First-principles data

r²SCAN predicts that CaLaAgS3 (Cmcm) has an energy above hull of 113 meV/atom, a cohesive energy of 4.76 eV/atom and a density of 4.43 g/cm³.
r²SCAN predicts that SrRh4Sn2 (P4_2/mnm) has a volume of 19.1 Å³ per atom.
HSE06 predicts that SnVF2 (C2/m) has a theoretical band gap of 0.00 eV.
r²SCAN predicts that LiPd7 (Fm-3m) has a shear modulus of 58.5 GPa, a Young's modulus of 156 GPa, a Poisson ratio of 0.34, a density of 10.7 g/cm³, a hydrostatic bulk modulus of 161 GPa and a universal anisotropy index of 1.0.